Computed values

Crystal  System  Theory  Result
Mg/Hf co-substituted Al₀.₇₅Sc₀.₂₅N in the layered hexagonal phase, kept flat, with cation-site fractions of 8.33% and 8.33%, respectively  cell and ions relaxed to zero stress, single Al₂₈Sc₁₂Hf₄Mg₄N₄₈ SQS cell  r2SCAN+rVV10  mean Bader charge of Al 2.51 e; mean Bader charge of Hf 2.35 e; mean Bader charge of Sc 1.89 e; mean Bader charge of Mg 1.70 e; mean Bader charge of N -2.27 e
Ca/Zr co-substituted AlN in the layered hexagonal phase, kept flat, with cation-site fractions of 8.33% and 8.33%, respectively  pinned to the wurtzite polymorph's (0001) surface mesh, biaxial in-plane strain of +2%, cation disorder from a single Al₄₀Ca₄Zr₄N₄₈ SQS  r2SCAN+rVV10  mean Bader charge of Al 2.51 e; mean Bader charge of Ca 1.37 e; mean Bader charge of Zr 2.31 e; mean Bader charge of N -2.40 e